Simulation summary

isolated neutral As–Hf atom pair, head-on approach along the lowest potential curve found, at the stated c.m. energy; scalar-relativistic MP2 (remark: not checked against measurements); distance of closest approach r0 at E = 300 eV: 0.893 Å; distance of closest approach r0 at E = 1000 eV: 0.665 Å
an isolated pair of neutral Cl and Tc atoms, lowest electronic state found, head-on collision, by centre-of-mass energy; scalar-relativistic LDA (remark: not checked against measurements); distance of closest approach r0 at E = 1 eV: 1.639 Å; distance of closest approach r0 at E = 3 eV: 1.584 Å; distance of closest approach r0 at E = 10 eV: 1.454 Å; distance of closest approach r0 at E = 30 eV: 1.258 Å; distance of closest approach r0 at E = 100 eV: 1.012 Å; distance of closest approach r0 at E = 300 eV: 0.791 Å